DFT results

CrAlIn2Te6 in #15 by hybrid DFT (HSE06) → calculated least direct gap 0.76 eV, calculated band gap with spin-orbit coupling 0.60 eV
Rb2TiSe3 in Cmcm by r2SCAN+rVV10 shifted to the HSE06 gap → calculated onset above band gap 0.00 eV, onset of direct absorption at 10 per μm 1.75 eV, efficiency of an ideal solar cell 0.5 μm thick by direct absorption 29.4 %